formula	symmetry	case	theory	computed band gap E<sub>g</sub> [eV]
ZnSnGePAs	P1, No. 1	ε<sub>biax</sub> = -1% in the (001) plane	HSE03+SOC	0.2
VSCl	C2/m, No. 12	uniaxially strained by -2.4% along [010]	PBEsol+DMFT	0.0